Computed values

| compound | symmetry | theory | C$_{11}$ [GPa] | C$_{12}$ [GPa] | C$_{13}$ [GPa] | C$_{22}$ [GPa] | C$_{23}$ [GPa] | C$_{33}$ [GPa] |
|---|---|---|---|---|---|---|---|---|
| C$_{20}$H$_{17}$NO$_8$S$_2$ | #1 | r2SCAN+rVV10 | 10.5 | 9.4 | 9.7 | 26.2 | 3.7 | 23.9 |